Simulation summary

Q: What does PBEsol give for Zr6BSi2 [P-62m]?
A: The intrinsic resistivity at 300 K is 74.5 μΩ·cm.

Task: estimate the WC result for rhombohedral NaLuSb2O6 [R3] (remark: doubtful: it relaxed to a cell whose proportions differ from the given one's by over 8%).
Answer: calculated smallest direct gap 1.228 eV